Computed values

Within WC, RbMoTeO6 [P312] (+1% uniaxial strain along [0001]) is found to have a density of states within about 0.2 eV of the Fermi energy of 0.210 states/eV per atom.
orthorhombic Ta<sub>2</sub>Nb<sub>2</sub>CN [Imm2] was studied in PBEsol, where its density of states within about 0.2 eV of the Fermi energy equals 0.756 states/eV per atom, its G<sub>H</sub> equals 85.27 GPa, its Young's modulus (Voigt–Reuss–Hill average) equals 227.5 GPa, its orientationally averaged unscreened plasma frequency equals 3.466 eV, its mean ρ<sub>0</sub> × λ over crystal directions equals 12.15 10⁻¹⁶ Ω m² and its Poisson's ratio from the Hill-averaged bulk and shear moduli equals 0.334.